Calculated properties

When the reaction As-As + H2O → As-OH + H-As of one molecule with one As-As bond in amorphous-phase As2Se3 (at one 2.55 Å bond picked as typical, with the attacked As bonded to 2 Se and 1 As, and the leaving As to 2 Se and 1 As at angles of 101° and 103° to the bond, at the transition state) is calculated with r²SCAN+rVV10 (remark: a learned potential made the glass; the attacked bond doesn't fully break), the partial charge of the attacked arsenic from Bader analysis is 0.76 e, the Bader charge of the leaving arsenic is 0.37 e, the QTAIM charge of the molecule's O atom is -1.15 e and the Bader charge of the transferred hydrogen is 0.12 e.